Relaxed structures from a DFT study of these cases:
- a Ge dangling bond (backed by three O) with added H near the interface of GeO2 on Ge(111)
- a Ge dangling bond (backed by three O) near the interface of GeO2 on Ge(111)

They can include metastable forms and reference structures, such as a clean host or a free molecule. Learned potentials proposed many of the starting structures, and made any amorphous part.

A periodic cell (Ge119H5O64, charge +1), relaxed in r2SCAN:
188
Lattice="12.0419 0 0 -2.007 10.4286 0 0.332 0.7601 27.855" pbc="T T T"
Ge 4.202 0.216 0.795
Ge 6.185 3.691 0.814
Ge 2.091 3.624 0.945
Ge 4.104 7.224 0.865
Ge 11.913 0.299 0.993
Ge -0.016 7.158 0.98
Ge 10.098 3.754 1.141
Ge 8.13 0.241 1.184
Ge 8.17 7.279 1.214
Ge 0.022 9.562 1.484
Ge 4.154 2.532 1.633
Ge 2.088 6.024 1.596
Ge 6.092 6.035 1.621
Ge 0.068 2.576 1.836
Ge 4.081 9.471 1.796
Ge 8.089 2.58 1.861
Ge 10.102 6.037 1.983
Ge 8.076 9.533 2.056
Ge 4.129 2.54 4.128
Ge 2.084 6.024 4.095
Ge 6.103 6.018 4.123
Ge 0.075 9.537 4.059
Ge 4.095 9.505 4.24
Ge 0.092 2.564 4.272
Ge 8.096 2.589 4.297
Ge 10.122 6.026 4.392
Ge 8.109 9.517 4.443
Ge 4.084 4.867 4.945
Ge 2.112 1.392 4.997
Ge 2.053 8.342 4.964
Ge 6.093 1.395 5.051
Ge 10.108 1.439 5.108
Ge 0.124 4.877 5.071
Ge 8.06 4.9 5.105
Ge 6.069 8.303 5.068
Ge 10.159 8.372 5.102
Ge 4.085 4.865 7.418
Ge 2.111 1.393 7.478
Ge 6.108 1.407 7.501
Ge 10.113 1.432 7.538
Ge 0.122 4.867 7.514
Ge 2.074 8.341 7.454
Ge 6.079 8.318 7.519
Ge 8.072 4.896 7.554
Ge 10.14 8.36 7.562
Ge 4.109 0.233 8.286
Ge 12.119 0.267 8.318
Ge 2.12 3.707 8.334
Ge 6.048 3.724 8.326
Ge 10.112 3.76 8.305
Ge 0.096 7.171 8.335
Ge 4.061 7.154 8.303
Ge 6.101 10.65 8.298
Ge 8.09 7.21 8.377
Ge 10.111 3.767 10.742
Ge 2.134 10.664 10.737
Ge 6.12 10.651 10.748
Ge 2.137 3.719 10.815
Ge 6.039 3.721 10.787
Ge 4.08 7.14 10.774
Ge 0.098 7.159 10.779
Ge 10.113 10.707 10.766
Ge 8.074 7.206 10.856
Ge 8.08 2.571 11.445
Ge 0.099 9.512 11.432
Ge 0.074 2.619 11.546
Ge 4.117 9.457 11.54
Ge 10.102 6.064 11.625
Ge 4.09 2.497 11.715
Ge 2.085 6.028 11.704
Ge 6.049 6.008 11.705
Ge 8.12 9.54 11.657
Ge 8.083 2.608 13.845
Ge 0.101 9.49 13.824
Ge 0.07 2.646 13.986
Ge 4.169 9.432 13.984
Ge 10.059 6.047 14.085
Ge 8.146 9.558 14.149
Ge 4.081 2.429 14.244
Ge 6.025 5.949 14.216
Ge 2.041 6.069 14.211
Ge 6.239 1.292 14.75
Ge 10.065 1.537 14.694
Ge 1.926 1.288 14.758
Ge 8.084 4.822 14.822
Ge 10.211 8.388 14.783
Ge 2.077 8.482 14.805
Ge -0.01 4.92 14.937
Ge 6.172 8.308 14.898
Ge 3.951 4.739 15.039
O 6.913 0.771 16.343
H 8.26 4.643 16.326
O 9.914 2.149 16.388
O 1.357 1.033 16.459
O -1.317 8.532 16.528
O 1.949 8.981 16.551
O 6.504 8.315 16.679
O 3.772 4.318 16.779
O 4.035 7.272 17.247
Ge -1.311 10.086 17.315
Ge 0.21 5.245 17.39
O 1.481 6.437 17.581
O 6.285 5.632 17.677
O 9.036 10.31 17.728
Ge 5.678 7.271 17.804
Ge 2.462 7.832 17.77
Ge 10.148 1.365 17.91
Ge 6.992 1.275 17.99
O 6.309 2.88 18.043
O 1.139 3.91 18.13
Ge 2.877 3.917 18.197
O 10.957 5.813 18.437
O 3.239 2.227 18.584
O 8.597 1.183 18.684
O 11.188 2.449 18.83
Ge 6.818 4.375 18.761
O -0.331 10.068 18.783
O 4.03 10.537 18.842
O 8.558 4.391 18.895
O 8.58 7.219 19.291
Ge 9.534 5.753 19.416
O 2.445 8.363 19.43
Ge 2.534 0.956 19.509
O 3.478 4.925 19.511
O 5.817 7.799 19.463
Ge 3.128 9.817 20.12
Ge 7.352 7.947 20.306
O 6.164 4.441 20.385
O 7.686 9.658 20.371
Ge 11.687 2.551 20.468
O 1.764 10.83 20.584
O 1.248 1.611 20.688
Ge 4.502 4.661 20.89
O 0.238 4.048 21.069
O 9.908 5.551 21.102
O 10.426 1.882 21.437
O 4.092 9.566 21.531
H 1.609 1.705 21.637
O 0.425 6.726 21.693
O 3.924 3.282 21.814
Ge 7.864 10.675 21.766
O 4.525 6.055 21.928
O 7.235 7.159 21.866
Ge -0.625 5.328 21.951
O 0.196 9.511 22.549
O 9.233 9.983 22.602
O 6.376 10.774 22.65
Ge 5.885 6.651 22.863
Ge 0.806 7.902 22.912
O 2.12 1.769 23.158
Ge 3.906 9.03 23.188
O 2.502 7.99 23.251
Ge 3.385 3.002 23.442
H 11.166 4.956 23.388
H 6.551 11.03 23.57
O 5.252 8.046 23.697
Ge 0.035 10.585 23.92
O 6.371 5.4 24.014
O 2.671 4.413 24.173
O -0.123 7.5 24.339
Ge 9.162 9.798 24.326
O 3.964 10.355 24.332
O 4.604 2.408 24.541
O 8.793 8.127 24.548
O -1.353 10.371 24.916
O 7.951 10.875 24.966
O 1.278 10.365 25.11
Ge 4.791 0.805 25.269
O 9.956 3.105 25.737
Ge 2.889 5.056 25.796
Ge 6.166 5.469 25.769
Ge 0.398 6.776 25.83
O -0.165 5.123 25.879
O 9.197 5.762 25.873
O 2.133 6.626 25.89
Ge 8.479 7.331 26.057
O 4.499 5.509 26.224
O 6.768 7.037 26.271
Ge 10.096 1.484 26.377
Ge 10.33 4.606 26.577
O 5.166 0.95 26.943
O 6.825 4.268 26.874
O 2.33 3.968 27.033
O -0.159 7.806 27.099
O 11.646 1.32 27.169
H 4.42 8.133 27.202
O 8.675 1.008 27.262
O 8.92 8.403 27.343

A periodic cell (Ge119H5O64, charge +1), relaxed in r2SCAN:
188
Lattice="12.0419 0 0 -2.007 10.4286 0 0.332 0.7601 27.855" pbc="T T T"
Ge 4.229 0.221 0.836
Ge 6.199 3.693 0.8
Ge 4.114 7.227 0.869
Ge 11.943 0.302 0.999
Ge 2.107 3.626 0.95
Ge -0.005 7.159 0.984
Ge 10.114 3.761 1.13
Ge 8.154 0.24 1.175
Ge 8.184 7.283 1.194
Ge 0.044 9.561 1.492
Ge 4.169 2.54 1.644
Ge 2.098 6.025 1.601
Ge 6.106 6.037 1.611
Ge 0.08 2.581 1.836
Ge 8.104 2.581 1.845
Ge 4.108 9.468 1.812
Ge 10.109 6.04 1.98
Ge 8.098 9.533 2.048
Ge 4.134 2.541 4.133
Ge 2.084 6.02 4.101
Ge 6.107 6.015 4.117
Ge 0.083 9.531 4.064
Ge 0.095 2.562 4.271
Ge 8.1 2.583 4.284
Ge 4.107 9.499 4.251
Ge 10.121 6.022 4.389
Ge 8.117 9.511 4.436
Ge 4.087 4.866 4.948
Ge 2.115 1.389 4.992
Ge 6.097 1.393 5.049
Ge 2.059 8.338 4.968
Ge 10.109 1.433 5.099
Ge 0.12 4.872 5.075
Ge 8.059 4.891 5.098
Ge 6.079 8.297 5.07
Ge 10.163 8.366 5.103
Ge 4.077 4.857 7.42
Ge 2.104 1.385 7.471
Ge 6.1 1.4 7.497
Ge 10.103 1.422 7.53
Ge 0.106 4.854 7.52
Ge 8.062 4.883 7.548
Ge 2.071 8.332 7.457
Ge 6.078 8.309 7.519
Ge 10.135 8.35 7.562
Ge 4.101 0.226 8.284
Ge 12.111 0.261 8.309
Ge 2.108 3.695 8.33
Ge 6.038 3.713 8.329
Ge 10.093 3.742 8.313
Ge 4.058 7.145 8.303
Ge 0.091 7.16 8.333
Ge 6.09 10.644 8.293
Ge 8.084 7.193 8.372
Ge 6.096 10.642 10.742
Ge 2.114 10.654 10.735
Ge 2.111 3.699 10.809
Ge 6.014 3.706 10.791
Ge 10.072 3.741 10.755
Ge 0.084 7.144 10.775
Ge 4.072 7.127 10.772
Ge 8.061 7.182 10.848
Ge 10.097 10.7 10.756
Ge 0.078 9.499 11.422
Ge 8.035 2.549 11.485
Ge 4.097 9.445 11.531
Ge 0.045 2.609 11.551
Ge 10.089 6.042 11.617
Ge 8.101 9.523 11.617
Ge 4.062 2.486 11.721
Ge 2.076 6.008 11.685
Ge 6.037 5.989 11.713
Ge 0.075 9.469 13.812
Ge 8.029 2.564 13.9
Ge 0.041 2.642 13.995
Ge 4.146 9.404 13.97
Ge 10.049 6.021 14.072
Ge 8.122 9.531 14.091
Ge 6.021 5.921 14.23
Ge 2.05 6.03 14.185
Ge 4.047 2.403 14.253
Ge 10.038 1.496 14.668
Ge 10.171 8.363 14.742
Ge 6.165 1.235 14.809
Ge 1.887 1.267 14.75
Ge 8.083 4.799 14.842
Ge 2.053 8.437 14.766
Ge -0.005 4.929 14.943
Ge 6.156 8.292 14.865
Ge 3.95 4.71 15.068
H 8.284 4.674 16.346
O 1.264 1.018 16.433
O 9.781 2.035 16.362
O 6.541 0.603 16.47
O 10.61 8.507 16.499
O 1.854 8.894 16.518
O 6.504 8.372 16.64
O 3.768 4.352 16.825
O 4.046 7.324 17.223
Ge -1.349 10.047 17.298
Ge 0.231 5.265 17.399
O 6.53 3.029 17.735
O 6.291 5.729 17.715
O 1.514 6.402 17.84
Ge 5.688 7.362 17.8
Ge 2.463 7.831 17.758
Ge 10.08 1.364 17.926
O 9.065 10.358 17.873
Ge 6.919 1.35 17.983
O 1.112 3.848 18.056
Ge 2.849 3.895 18.218
O 10.899 5.859 18.312
O 8.507 1.023 18.622
O 3.239 2.197 18.604
O -0.208 9.973 18.642
Ge 6.84 4.424 18.725
O 10.915 2.625 18.799
O 8.555 4.476 19.005
O 5.821 0.758 19.209
O 8.572 7.308 19.208
Ge 2.295 1.013 19.435
Ge 9.551 5.859 19.395
O 5.825 7.97 19.434
O 2.604 8.502 19.373
O 3.403 4.866 19.573
Ge 3.131 9.947 20.152
O 6.1 4.244 20.297
Ge 7.38 8.016 20.277
Ge 11.657 2.571 20.373
O 7.74 9.706 20.422
O 1.02 1.526 20.475
O 1.509 10.732 20.621
O 0.192 4.122 20.886
Ge 4.49 4.562 20.896
O 10.003 5.832 21.072
O 10.402 1.958 21.42
H 1.043 10.259 21.416
O 3.944 9.746 21.645
O 0.58 6.75 21.692
O 7.265 7.075 21.756
Ge 7.936 10.748 21.798
O 3.968 3.204 21.873
Ge -0.55 5.38 21.864
O 4.58 5.999 21.877
O 0.464 9.56 22.591
O 9.326 10.055 22.614
O 6.443 10.754 22.689
Ge 5.936 6.613 22.802
Ge 0.956 7.87 22.953
H 11.246 4.979 23.295
O 2.641 7.922 23.334
Ge 3.985 9.041 23.254
O 2.136 1.787 23.399
Ge 3.427 2.971 23.51
O 5.376 8.064 23.595
H 6.598 11.02 23.608
O 6.397 5.396 24
Ge 0.125 10.594 24.026
O 2.778 4.446 24.183
O -0.051 7.532 24.331
Ge 9.225 9.786 24.321
O 8.784 8.125 24.514
O 4.071 10.306 24.455
O 4.696 2.381 24.571
O -1.256 10.187 24.961
O 8.041 10.886 24.969
O 1.387 10.301 25.186
Ge 4.873 0.797 25.33
O 9.981 3.106 25.747
O -0.155 5.139 25.849
Ge 2.928 5.074 25.812
Ge 6.188 5.476 25.756
Ge 0.421 6.785 25.838
O 9.209 5.767 25.859
O 2.152 6.634 25.923
Ge 8.493 7.338 26.033
O 4.531 5.545 26.248
O 6.786 7.044 26.258
Ge 10.148 1.486 26.383
Ge 10.348 4.618 26.565
O 6.843 4.271 26.861
O 5.234 0.983 27.002
O 2.357 3.977 27.037
O -0.16 7.802 27.104
O 11.704 1.323 27.165
H 4.422 8.15 27.208
O 8.725 0.99 27.256
O 8.937 8.406 27.323

A periodic cell (Ge119H5O64, charge +1), relaxed in r2SCAN:
188
Lattice="12.0419 0 0 -2.007 10.4286 0 0.332 0.7601 27.855" pbc="T T T"
Ge 4.188 0.212 0.804
Ge 6.181 3.701 0.813
Ge 2.086 3.639 0.944
Ge -0.034 7.167 0.947
Ge 4.096 7.239 0.865
Ge 11.905 0.313 1
Ge 10.092 3.763 1.143
Ge 8.12 0.25 1.19
Ge 8.16 7.292 1.208
Ge 0.008 9.566 1.483
Ge 4.147 2.537 1.625
Ge 2.074 6.04 1.587
Ge 6.082 6.046 1.619
Ge 0.064 2.589 1.84
Ge 4.072 9.479 1.808
Ge 8.082 2.589 1.863
Ge 10.093 6.049 1.973
Ge 8.067 9.543 2.059
Ge 4.118 2.545 4.122
Ge 2.07 6.036 4.09
Ge 6.093 6.026 4.121
Ge 0.062 9.538 4.061
Ge 4.085 9.512 4.25
Ge 0.083 2.574 4.276
Ge 8.087 2.595 4.301
Ge 10.114 6.035 4.386
Ge 8.099 9.523 4.447
Ge 4.071 4.874 4.938
Ge 2.102 1.396 4.995
Ge 2.041 8.349 4.97
Ge 6.081 1.404 5.054
Ge 10.099 1.445 5.112
Ge 0.114 4.886 5.072
Ge 8.051 4.908 5.101
Ge 6.059 8.309 5.073
Ge 10.147 8.377 5.107
Ge 4.071 4.869 7.412
Ge 2.098 1.396 7.478
Ge 6.092 1.412 7.504
Ge 10.1 1.437 7.544
Ge 0.109 4.874 7.516
Ge 2.06 8.346 7.461
Ge 6.068 8.321 7.524
Ge 8.06 4.901 7.551
Ge 10.127 8.364 7.568
Ge 4.094 0.238 8.295
Ge 12.107 0.271 8.325
Ge 2.107 3.711 8.333
Ge 6.034 3.73 8.325
Ge 10.099 3.767 8.307
Ge 0.083 7.176 8.343
Ge 4.048 7.156 8.305
Ge 6.085 10.654 8.3
Ge 8.078 7.21 8.382
Ge 10.095 3.773 10.744
Ge 2.115 10.667 10.749
Ge 6.098 10.653 10.749
Ge 2.122 3.718 10.814
Ge 6.021 3.724 10.787
Ge 4.066 7.14 10.776
Ge 0.081 7.163 10.789
Ge 10.1 10.711 10.775
Ge 8.061 7.203 10.861
Ge 8.063 2.576 11.44
Ge 0.082 9.513 11.452
Ge 4.096 9.454 11.545
Ge 0.058 2.627 11.55
Ge 10.089 6.066 11.643
Ge 8.1 9.54 11.647
Ge 4.073 2.503 11.726
Ge 2.07 6.027 11.703
Ge 6.035 6.008 11.711
Ge 8.07 2.606 13.838
Ge 0.087 9.483 13.847
Ge 0.056 2.652 13.991
Ge 4.146 9.424 13.99
Ge 10.049 6.056 14.109
Ge 8.12 9.55 14.131
Ge 6.015 5.945 14.224
Ge 2.042 6.054 14.209
Ge 4.065 2.425 14.26
Ge 6.225 1.289 14.739
Ge 10.05 1.523 14.675
Ge 1.907 1.287 14.766
Ge 8.074 4.816 14.829
Ge 10.179 8.404 14.799
Ge 2.063 8.458 14.821
Ge 6.151 8.304 14.9
Ge -0.013 4.931 14.959
Ge 3.948 4.731 15.06
O 6.894 0.754 16.323
H 8.239 4.631 16.334
O 1.284 1.055 16.443
O 9.871 2.103 16.365
O 10.617 8.561 16.553
O 1.886 8.91 16.573
O 6.486 8.314 16.68
O 3.757 4.398 16.814
O 4.011 7.296 17.29
Ge 0.222 5.231 17.428
Ge -1.283 10.101 17.363
O 6.267 5.649 17.708
Ge 5.662 7.291 17.826
Ge 2.436 7.828 17.831
Ge 10.141 1.44 17.937
O 1.443 6.425 17.858
Ge 6.983 1.266 17.968
O 6.331 2.888 17.989
O 9.136 10.44 17.957
O 1.145 3.851 18.095
Ge 2.887 3.865 18.211
O 3.296 2.188 18.539
O 10.957 5.812 18.469
O 8.578 1.143 18.665
O -0.124 9.987 18.676
O 10.97 2.712 18.811
Ge 6.79 4.368 18.768
O 3.982 10.532 18.789
O 8.527 4.406 18.946
O 8.579 7.249 19.281
Ge 9.509 5.772 19.405
Ge 2.498 0.976 19.517
O 5.821 7.841 19.474
O 2.454 8.358 19.509
O 3.421 4.869 19.569
Ge 3.112 9.876 20.123
Ge 11.78 2.537 20.341
Ge 7.359 7.975 20.316
O 6.132 4.37 20.387
O 7.704 9.671 20.412
O 1.167 1.571 20.47
O 1.748 10.853 20.602
H 0.986 6.896 20.831
Ge 4.484 4.607 20.921
O 0.254 4.103 20.956
O 9.929 5.688 21.114
O 10.5 1.931 21.371
O 4.139 9.672 21.508
O 0.505 6.801 21.676
O 7.246 7.104 21.836
Ge 7.933 10.75 21.756
O 3.953 3.244 21.881
Ge 11.401 5.252 21.89
O 4.524 6.041 21.912
O 0.17 9.572 22.568
O 9.275 10.034 22.625
O 6.441 10.852 22.647
Ge 5.886 6.641 22.84
Ge 0.895 8.059 22.993
O 2.594 8.036 23.162
Ge 4.002 9.118 23.155
O 2.024 1.897 23.416
H 11.323 5.069 23.375
Ge 3.374 3.015 23.502
H 8.625 0.688 23.564
O 5.304 8.077 23.648
Ge 0.003 10.675 23.948
O 6.345 5.408 24.024
O 2.768 4.512 24.171
O -0.071 7.371 24.244
Ge 9.171 9.806 24.335
O 4.024 10.389 24.35
O 8.783 8.134 24.536
O 4.601 2.414 24.604
O -1.325 10.271 24.974
O 1.337 10.274 25.007
O 7.966 10.886 24.979
Ge 4.795 0.792 25.268
O 9.936 3.113 25.741
Ge 2.921 5.099 25.812
Ge 6.167 5.488 25.78
Ge 0.403 6.755 25.819
O -0.174 5.112 25.852
O 9.211 5.783 25.862
O 2.138 6.662 25.89
Ge 8.484 7.347 26.052
O 4.514 5.556 26.294
O 6.776 7.054 26.275
Ge 10.092 1.494 26.387
Ge 10.32 4.612 26.578
O 6.835 4.282 26.874
O 5.138 0.883 26.953
O 2.321 4.006 27.027
O -0.179 7.809 27.053
O 11.646 1.349 27.176
H 4.417 8.164 27.204
O 8.671 1.012 27.269
O 8.922 8.419 27.34

A periodic cell (Ge119H5O64, charge -1), relaxed in r2SCAN:
188
Lattice="12.0419 0 0 -2.007 10.4286 0 0.332 0.7601 27.855" pbc="T T T"
Ge 4.187 0.193 0.79
Ge 6.182 3.688 0.812
Ge 2.087 3.621 0.931
Ge 4.106 7.228 0.87
Ge 11.909 0.301 0.989
Ge -0.01 7.158 0.994
Ge 10.086 3.756 1.145
Ge 8.134 0.25 1.197
Ge 8.171 7.276 1.21
Ge 0.014 9.561 1.504
Ge 4.149 2.522 1.62
Ge 2.093 6.022 1.6
Ge 6.093 6.034 1.621
Ge 0.061 2.582 1.833
Ge 4.08 9.477 1.802
Ge 8.083 2.587 1.879
Ge 10.102 6.037 1.99
Ge 8.078 9.531 2.059
Ge 4.129 2.545 4.121
Ge 2.088 6.032 4.1
Ge 6.104 6.03 4.125
Ge 0.073 9.548 4.071
Ge 4.098 9.516 4.245
Ge 0.094 2.576 4.271
Ge 8.093 2.603 4.312
Ge 10.121 6.038 4.399
Ge 8.111 9.529 4.445
Ge 2.112 1.405 5.008
Ge 4.088 4.873 4.954
Ge 2.055 8.354 4.973
Ge 6.09 1.407 5.065
Ge 10.11 1.453 5.114
Ge 0.126 4.888 5.08
Ge 8.058 4.917 5.12
Ge 6.07 8.317 5.076
Ge 10.159 8.384 5.115
Ge 4.091 4.881 7.428
Ge 2.113 1.415 7.49
Ge 6.109 1.428 7.515
Ge 10.117 1.456 7.544
Ge 0.126 4.887 7.525
Ge 6.081 8.342 7.525
Ge 2.078 8.362 7.462
Ge 8.072 4.922 7.569
Ge 10.142 8.382 7.572
Ge 8.114 0.247 8.312
Ge 4.11 0.255 8.306
Ge 12.12 0.288 8.336
Ge 10.112 3.784 8.32
Ge 0.099 7.194 8.345
Ge 4.065 7.174 8.312
Ge 2.125 3.728 8.354
Ge 6.053 3.743 8.354
Ge 8.09 7.239 8.393
Ge 12.121 0.309 10.785
Ge 2.144 3.748 10.835
Ge 6.046 3.745 10.818
Ge 10.112 3.803 10.757
Ge 0.105 7.191 10.787
Ge 4.083 7.167 10.78
Ge 2.137 10.696 10.757
Ge 6.132 10.686 10.762
Ge 8.075 7.248 10.87
Ge 8.092 2.601 11.486
Ge 0.101 9.542 11.454
Ge 4.13 9.488 11.541
Ge 0.074 2.653 11.559
Ge 10.102 6.108 11.632
Ge 6.056 6.042 11.719
Ge 2.09 6.061 11.722
Ge 8.122 9.579 11.702
Ge 4.094 2.526 11.758
Ge 0.104 9.531 13.845
Ge 8.11 2.638 13.892
Ge 0.075 2.702 13.991
Ge 4.187 9.47 13.977
Ge 10.063 6.107 14.085
Ge 6.027 5.985 14.223
Ge 2.04 6.104 14.223
Ge 8.147 9.613 14.206
Ge 4.09 2.457 14.295
Ge 1.919 1.33 14.774
Ge 6.256 1.32 14.78
Ge 10.097 1.595 14.784
Ge 8.095 4.872 14.82
Ge 10.214 8.444 14.826
Ge 2.099 8.527 14.793
Ge -0.025 4.971 14.939
Ge 6.174 8.338 14.928
Ge 3.961 4.78 15.057
O 6.947 0.756 16.337
H 8.289 4.71 16.32
O 1.24 1.07 16.405
O 9.996 2.235 16.447
O 2.06 9.088 16.511
O -1.34 8.592 16.557
O 6.479 8.307 16.701
O 3.837 4.5 16.79
O 4.015 7.273 17.248
Ge 0.227 5.289 17.367
O 1.316 6.655 17.407
Ge -1.308 10.141 17.386
O 6.304 5.617 17.622
Ge 2.453 7.892 17.742
O 1.251 3.945 17.827
Ge 5.656 7.233 17.818
O 9.055 10.405 17.802
Ge 7.045 1.263 17.996
Ge 10.244 1.522 18.033
O 6.341 2.864 17.992
O 3.489 2.095 18.1
Ge 2.955 3.774 18.131
O 10.989 5.8 18.45
O 8.64 1.244 18.672
Ge 6.835 4.362 18.721
O -0.2 10.127 18.736
O 8.574 4.399 18.791
O 4.181 10.45 18.851
O 11.226 2.575 18.973
Ge 2.643 1.141 19.346
Ge 9.564 5.696 19.437
O 8.613 7.184 19.352
O 2.429 8.387 19.402
O 3.522 4.768 19.483
O 5.814 7.668 19.489
O 1.712 2.404 20.019
Ge 3.125 9.847 20.085
Ge 7.351 7.915 20.33
O 7.523 9.635 20.347
O 6.2 4.414 20.35
O 1.852 10.963 20.461
Ge 11.934 2.232 20.604
Ge 4.532 4.566 20.881
H 0.263 0.807 21.014
O 9.891 5.445 21.11
O 10.167 1.958 21.317
O 0.189 3.775 21.435
O 4.013 9.479 21.523
Ge 7.693 10.778 21.675
O 0.363 6.546 21.777
O 4.14 3.212 21.916
O 4.515 5.994 21.883
O 7.218 7.113 21.89
Ge 11.338 5.118 22.046
O 0.18 9.434 22.507
O 9.018 9.945 22.521
O 6.223 10.684 22.627
Ge 5.845 6.609 22.841
Ge 0.74 7.808 22.893
O 2.109 1.752 23.244
Ge 3.833 8.956 23.173
O 2.437 7.904 23.265
Ge 3.38 2.934 23.447
H 8.351 0.69 23.481
H 10.927 4.996 23.49
O 5.169 7.963 23.707
Ge -0.007 10.546 23.853
O 6.341 5.38 24.034
O 2.725 4.401 24.166
Ge 9.058 9.804 24.222
O 3.883 10.271 24.338
O -0.158 7.49 24.376
O 8.712 8.13 24.533
O 4.555 2.353 24.63
O -1.437 10.329 24.803
O 7.897 10.873 24.977
O 1.193 10.27 25.104
Ge 4.698 0.717 25.262
O 9.957 3.112 25.759
Ge 2.899 5.029 25.782
Ge 6.148 5.463 25.776
Ge 0.412 6.781 25.841
O 9.206 5.783 25.885
O 2.144 6.601 25.922
O -0.145 5.128 25.971
Ge 8.461 7.345 26.043
O 4.496 5.472 26.296
O 6.761 7.017 26.318
Ge 10.102 1.476 26.361
Ge 10.322 4.617 26.585
O 5.105 0.81 26.949
O 6.837 4.268 26.886
O 2.327 3.95 27.036
O -0.128 7.821 27.119
O 11.652 1.313 27.168
H 4.421 8.139 27.208
O 8.687 1.032 27.286
O 8.916 8.398 27.348
